First-principles data

compound; space group; system; functional; strain energy Es [meV/atom]; uniaxial stress (tension positive) [GPa]
CdZn3S3Se; R3m; -1.5% uniaxial strain along [0001], other dimensions held; PET-OMat-S (machine-learned potential); 1.776; -1.694